Calculated properties

Q: What does DFT-HSE06 give for VPt8 in I4/mmm?
A: The formation enthalpy is -0.32 eV per atom.

Task: estimate the DFT-r2SCAN result for orthorhombic Ag2HgGeS2Te2 in #42.
Answer: formation enthalpy -0.19 eV per atom

Task: estimate the DFT-r2SCAN result for monoclinic strontium aluminum gallium telluride Sr4AlGaTe8 in #6.
Answer: formation enthalpy -1.27 eV per atom

Task: estimate the WC result for RbAlPH in P63mc (remark: doubtful: it includes the strain energy of another functional's geometry).
Answer: formation enthalpy -0.55 eV per atom